{"formula": "low quartz (SiO2)", "case": "Fe replacing Si, charge 0, spin 2, about C2 symmetry, nucleus: Si with 4 O at 1.61 to 1.62 Å, 3.13 Å from the atom with the most spin, mean of 2 alike", "xc": "HSE06", "net spin on the atom (in its Voronoi cell) [electrons]": 0.012, "net s spin on the atom (in its PAW sphere) [electrons]": 0.003, "net p spin on the atom (in its PAW sphere) [electrons]": 0.006, "net d spin on the atom (in its PAW sphere) [electrons]": 0.004}
{"formula": "3C-SiC", "case": "complex formed by N replacing C and a vacant C site, 3C polytype, charge 0, spin 1/2, about Cs symmetry, nucleus: Si with 2 C at 2.01 to 2.02 Å and 3 Si at 2.37 to 2.64 Å, 2.63 Å from the atom with the most spin", "xc": "r2SCAN on HSE06 geometries", "net spin on the atom (in its Voronoi cell) [electrons]": 0.104}
{"formula": "monoclinic HfO2", "case": "complex formed by Al replacing Hf and F replacing O, charge +1, spin 1/2, on the O site with 3 Hf at a mean 2.08 Å, about C1 symmetry, nucleus: Hf with 7 O at 2.04 to 2.21 Å, 2.21 Å from the atom with the most spin", "xc": "DD-PBE0 on HSE06 geometries", "remark": "a lower, rearranged state exists", "net spin on the atom (in its Voronoi cell) [electrons]": -0.009}
{"formula": "diamond cubic Si", "sg": "Fd-3m", "case": "Sn on Si's site next to Zn on Si's site, charge -1, spin 1/2, about C3v symmetry, nucleus: Si with 3 Si at 2.34 to 2.35 Å and 1 Sn at 2.53 Å, 2.53 Å from the atom with the most spin, mean of 3 alike", "xc": "HSE06", "net spin on the atom (in its Voronoi cell) [electrons]": 0.035, "net p spin on the atom (in its PAW sphere) [electrons]": 0.010, "net d spin on the atom (in its PAW sphere) [electrons]": 0.003}
{"formula": "beta-Si3N4", "case": "N on the Si site, charge -2, spin 1/2, about C1 symmetry, nucleus: Si with 4 N at 1.73 to 1.78 Å, 2.76 Å from the atom with the most spin", "xc": "PBEsol on HSE06 geometries", "net spin on the atom (in its Voronoi cell) [electrons]": 0.022}